Calculated properties

Formula	Symmetry	System	Method	Remark	Result
Ta$_4$P$_4$TeSe$_3$	C2, #5	-	DFT-HSE06	-	density of states within about 0.4 eV of the Fermi level 0.283 states/eV per atom; energy of mixing from TaPSe and TaPTe in the Immm structure 20.70 meV/atom
nickel cobalt oxide NiCoO$_2$	R$\bar{3}$m, #166	cell parameters taken from PtCoO$_2$	DFT-PBEsol	without LO-TO splitting	highest zone-center phonon 581 cm-1